Simulation summary

Crystal & Symmetry & System & Theory & Remark & Result \\
\hline
diamond cubic Si & Fd-3m & Bi on Si's site next to interstitial Si, in its lowest form at each charge & hybrid DFT (HSE06) & - & thermodynamic transition level ε(+1/0) relative to the valence band maximum at a hydrostatic volumetric strain of -1.5% 0.618 eV; thermodynamic transition level ε(+1/0) relative to the valence band maximum at a hydrostatic volumetric strain of +1.5% 0.609 eV; ε(+1/0) − E_VBM at -2% (001) biaxial strain, lowest-energy orientation 0.090 eV; ε(+1/0) − E_VBM at +2% (001) biaxial strain, lowest-energy orientation 0.213 eV; defect level E(+1/0) − E_v in the most stable orientation, uniaxially stressed along [110] to -1% strain 0.467 eV; defect level E(+1/0) − E_v in the most stable orientation, uniaxially stressed along [110] to +1% strain 0.502 eV \\
one Zn atom on a substrate-free 1T-TiS2 single layer with an isolated S vacancy in the upper atomic plane of S & - & as-landed position, atom supplied from below & r2SCAN+rVV10 & - & electrons lost by Zn according to Bader charge analysis 0.97 e; minimum Zn–S distance 2.21 Å \\
yttrium- and phosphorus-doped TiO2 anatase (1 Y and 1 P in place of titanium in 16 formula units) & - & Pm-symmetry configuration, lowest in energy of those found, stress σ = 0 & r2SCAN+rVV10 & not checked against measurements & proportion of the valence band edge derived from oxygen states 0.96; CBM Ti fraction 0.97 \\
orthorhombic RhSi & #62 & vacancy-mediated migration of Cd, Si sublattice, paired with V_Si, lattice parameters b < a < c & DFT (r2SCAN) & not checked against measurements; activation energies built on it missed their lab check & activation energy for migration in the [010] direction 1.17 eV; upper bound on the migration barrier for three-dimensional diffusion 2.32 eV; highest saddle-point energy for solute jumps, relative to the most stable solute–vacancy pair 0.48 eV \\
hexagonal La2O3 & - & Si-for-La substitution adjacent to a N-for-O substitution, charge -1, spin 1/2, on the O site with 4 La at a mean 2.39 Å, about C1 symmetry, nucleus: La with 7 O at 2.40 to 2.91 Å, 3.81 Å from the atom with the most spin & r2SCAN on HSE06 geometries & this charge is never the stable one; the cell is far too small for this state; the isotropic part lacks core polarization & ¹³⁹La Fermi contact hyperfine coupling 38.8 MHz; lanthanum-139 axial hyperfine parameter b (with A∥ = a + 2b) 9.99 MHz \\
monoclinic ZrO2 & - & As-for-O substitution, O site, CN = 4 (Zr), d_avg = 2.21 Å, M = 0 μB (q = +5), 1 μB (q = +4), metastable at q = +5 & HISS & it has rearranged away from the named sites; one charge is never the lowest (negative U); an unsure charge correction; one vibration describes it poorly; such values missed their lab check & electron–phonon coupling strength (Huang–Rhys factor) in charge state +5, from the geometry of charge state +4 59; effective harmonic phonon energy of the q = +5 potential energy curve in the +5/+4 configuration coordinate diagram 28 meV; electron–phonon coupling strength (Huang–Rhys factor) in charge state +4, from the geometry of charge state +5 110; effective harmonic phonon energy of the q = +4 potential energy curve in the +5/+4 configuration coordinate diagram 25 meV \\
amorphous gallium-zinc oxide (1:2 Ga:Zn) & - & O atom (bonded to 1 Ga and 3 Zn; 3.38 Å from the defect) at an O vacancy holding one H (charge +1; as H on metal; the missing O was bonded to 1 Ga and 2 Zn; nearest metals Ga at 1.8 Å, Zn at 1.9 Å, Zn at 2.6 Å, Zn at 3.4 Å and Ga at 3.4 Å) & DFT (r2SCAN) & not checked against measurements; a learned potential made the glass; without the cell's charged background, about 0.2 eV higher per unit of positive charge; with the core hole its sign may differ & initial-state O 1s binding energy relative to the average for oxygen in the defect-free film -0.32 eV; ΔE_B(O 1s, initial state) with respect to the same site in the defect-free cell 0.03 eV \\
the second transition state in the aqueous cleavage of the Si-Si bond of SiH(SiH3)(OH)-SiH3 (a cluster model of silicon) by OH⁻ with N(CH3)4⁺ & - & 3 further explicit waters, etchant at 1 mol/L, its parts already together, associative path; at this point: Si-Si breaks & B3LYP-D4/C-PCM & - & d(Si–Si) for the bond to the leaving group 3.057 Å; abs(ν_imag) 50 cm-1 \\